{"compound": "tetragonal Hf1 Zn1 Zr4", "space_group": "P4/mmm", "system": "(110) face, 8.9 Å film", "method": "HSE06", "work function [eV]": 3.9}
{"compound": "hexagonal C1 Cu1 N1 S1", "space_group": "P63mc", "system": "antimony replacing copper, 1 in 8", "method": "HSE06", "remark": "doubtful: it includes the strain energy of another functional's geometry", "substitution energy [eV]": 3.1}